* the reaction Zr(N(CH3)2)3(Cp)* → Zr(cyclo[CCHCHCHCH])(N(CH3)2)3* + H* on Al-terminated D023-ZrAl3(110): optB88-vdW//rev-vdW-DF2 (remark: this method puts whole depositions too far uphill) reaction energy with each species adsorbed separately -0.49 eV